rev-vdW-DF2//r2SCAN+rVV10 gives the etch step (*O)SiF3 + HF(g) + H2O(g) → *OH + H2O(g) + SiF4(g) (HF breaking the last Si-O back bond, with H2O as the proton's relay) on α-cristobalite SiO2(101) at a single-silanol coverage of 4.9 groups/nm² (periodic slab with a lateral area of 1.63 nm²) (remark: not checked against measurements) an E_coads (both molecules before reaction, negative when bound) of -1.29 eV, an E(separated products) − E(separated reactants) of -0.02 eV, a ΔE_rxn from isolated reactants to adsorbed products (before desorption) of -1.05 eV and a combined desorption energy of the two volatile products of 1.03 eV.